Computed values

Formula	Space group	System	Functional	E<sub>bind</sub> (C<sub>O</sub><sup>•••</sup> + Nb<sub>Hf</sub><sup>•</sup> ⇌ (C<sub>O</sub>–Nb<sub>Hf</sub>)<sup>••••</sup>, isolated defects minus complex) [eV]	E<sub>bind</sub> (C<sub>O</sub><sup>••</sup> + Nb<sub>Hf</sub><sup>•</sup> ⇌ (C<sub>O</sub>–Nb<sub>Hf</sub>)<sup>•••</sup>, isolated defects minus complex) [eV]	E<sub>bind</sub> (C<sub>O</sub><sup>•</sup> + Nb<sub>Hf</sub><sup>•</sup> ⇌ (C<sub>O</sub>–Nb<sub>Hf</sub>)<sup>••</sup>, isolated defects minus complex) [eV]	E<sub>bind</sub> (C<sub>O</sub>′′ + Nb<sub>Hf</sub><sup>•</sup> ⇌ (C<sub>O</sub>–Nb<sub>Hf</sub>)′, isolated defects minus complex) [eV]	E<sub>bind</sub> (C<sub>O</sub>′′ + Nb<sub>Hf</sub><sup>×</sup> ⇌ (C<sub>O</sub>–Nb<sub>Hf</sub>)′′, isolated defects minus complex) [eV]	E<sub>bind</sub> (C<sub>O</sub>′′ + Nb<sub>Hf</sub>′ ⇌ (C<sub>O</sub>–Nb<sub>Hf</sub>)′′′, isolated defects minus complex) [eV]
monoclinic hafnium dioxide	P2<sub>1</sub>/c	C<sub>O</sub>–Nb<sub>Hf</sub> pair	r²SCAN	-0.26	0.31	0.72	1.66	0.54	-0.39